Y4PO4Cl (P2/m) by GGA-PBE (remark: doubtful) => harmonic average of the effective mass of holes over crystal directions 0.873 mₑ
Sc2FeAlO6 (P4/mmm), at 12 GPa by PBE+U => DOS near EF (about ±0.2 eV) 0.269 states/eV per atom, degree of spin polarisation around EF -43.06 %, largest local spin magnetic moment μ_spin 2.924 μ_B